Simulation summary

Calculations on SrZnP (C2/m, No. 12) with GGA-PBEsol (remark: doubtful) yield a hole mass (harmonic mean over directions) of 0.594 m_e.

With r2SCAN+rVV10, we obtain for ordered Cd0.75Zn0.25Se0.5Te0.5 (Amm2, No. 38) a hole mass (harmonic mean over directions) of 0.214 m_e.